Computed values

Calculations on Zn5Al in P63/mmc with PBEsol yield a mass density of 6.76 g/cc and an electronic DOS g(E_F) of 0.29 per eV per atom.
With r2SCAN, we obtain for La6B2C3Br3 in P2/m a mass density of 5.72 g/cc, a decomposition energy (negative if stable) of -13 meV per atom, a cohesive energy of 5.57 eV per atom and an electronic DOS g(E_F) of 0.30 per eV per atom.
With r2SCAN, we obtain for the dysprosium sulfide Dy5S6 in C2/m a mass density of 6.72 g/cc, a decomposition energy (negative if stable) of -11 meV per atom and an electronic DOS g(E_F) of 0.35 per eV per atom.
With vdW-DF-cx, we obtain for GeSiBr in P-3m1 a mass density of 3.86 g/cc and a decomposition energy (negative if stable) of 40 meV per atom.
Calculations on MnPtAl2 intermetallic in I4/mmm with r2SCAN yield a mass density of 8.97 g/cc, a cohesive energy of 4.72 eV per atom and an electronic DOS g(E_F) of 0.558 per eV per atom.
Calculations on Ba2Mg2Hg intermetallic in I4/mmm with r2SCAN yield a mass density of 4.60 g/cc, a decomposition energy (negative if stable) of 167 meV per atom, a cohesive energy of 1.72 eV per atom and an electronic DOS g(E_F) of 0.86 per eV per atom.
With PBEsol, we obtain for the actinium rhodium carbide AcRhC in P4_2/mmc a mass density of 9.55 g/cc and an electronic DOS g(E_F) of 0.46 per eV per atom.
With r2SCAN, we obtain for the strontium copper iodide Sr2Cu2I in R-3m a mass density of 4.90 g/cc, a cohesive energy of 3.20 eV per atom and an electronic DOS g(E_F) of 0.46 per eV per atom.